trigonal SrSiV2O8 (No. 147) / BEEF-vdW (remark: doubtful: it includes the strain energy of another functional's geometry) / energy of formation -2.64 eV/atom
Co2ZrGe2 (I4/mmm), (100) surface, 7.5 Å film / LDA (remark: doubtful: it includes the strain energy of another functional's geometry) / surface energy 2.45 J/m2
tetragonal Ru-Al compound Ru2Al3 (No. 139), In substitutional on Ru, substituted fraction x = 1/10 / v2-sregTM / density of states within about 0.4 eV of the Fermi level 0.288 states/eV per atom
tetragonal Ca-Pt-Cu-Ga compound CaPtCuGa2 (No. 129), (100) facet, 6.4 Å thick film / HSE06 (remark: doubtful) / density of states within about 0.2 eV of the Fermi level 0.307 states/eV per atom